DFT results

PET-MAD-S 1.6 (machine-learned potential) predicts that Na5LiS6 [Amm2] (+0.8% biaxial strain in the (010) plane) has a cell volume per atom of 21.7 A^3/atom.

DFT-r2SCAN predicts that Ag2InTaO5 [P4mm] has a cell volume per atom of 14.4 A^3/atom.